Calculated properties

Formula, Symmetry, Theory, Result
Li₂V₅F₁₂, "R3̄, No. 148", r²SCAN+rVV10, computed E_g^dir 2.29 eV
KNa₂BN₂, "I4/mmm, No. 139", r²SCANh, magnetic moment 0.0 μB/atom
K₂Cd₂BP₃, "Cmcm, No. 63", r²SCAN, bulk modulus 35 GPa
strontium digallide, "P6/mmm, No. 191", r²SCAN, rigidity modulus 36 GPa; Young's modulus of elasticity 87 GPa